reaction of the silicon oxynitride model cluster Si(OSiH3)2(NH2)-NHSiH3 with HF and H3O⁺ in water to break the Si–N bond, 3 further explicit waters, etchant at 1 mol/L, its parts already together, associative path
functional: r2SCAN-D4/SMD//B3LYP-D4
remark: this method missed its lab check; the change with temperature is unreliable; probably overstates the barrier, as another protonated group would leave first; another path, with a much lower barrier, may be taken instead; ωB97M-V's Si-N barriers are far below those from measured etch rates
log10 of the Eyring rate per bond in s⁻¹ (80 °C, 1 mol/L of preassociated etchant): 8.7

reaction TiCpCl2* + AlH(CH3)2Cl* → Ti(CH3)CpCl2* + AlH(CH3)Cl* on Al-terminated γ-TiAl(110)
functional: harmonic transition-state theory on rev-vdW-DF2
remark: this method missed its lab check on barriers; the barrier may be far too high, as the path may not begin at the reactant's lowest pose; only an estimate, as no saddle converged; further bonds break past the saddle
log10 of the backward rate constant in s⁻¹ (300 °C, per site at unit coverages): 5.7

Gd-substituted m-phase HfO2 (P21/c) with a Gd cation fraction of 6.25% and a compensating O-vacancy fraction of 1.56%, stress-free, one quasi-random Hf30Gd2O63 cell
functional: r2SCAN+rVV10
remark: not checked against measurements; 4f levels left out
calculated band gap (counting any defect levels): 4.3 eV

one Al atom on free-standing monolayer 1H-MoS2 with a 21.8° tilt boundary of pentagons and heptagons, with Mo-Mo bonds, where it lands, in a periodic sheet of 120 atoms
functional: HSE06+rVV10 on r2SCAN+rVV10 geometries
remark: the cell has a second, opposite boundary
highest filled level relative to the vacuum (on the atom's side): -5.62 eV
lowest empty level relative to the vacuum (on the atom's side): -5.13 eV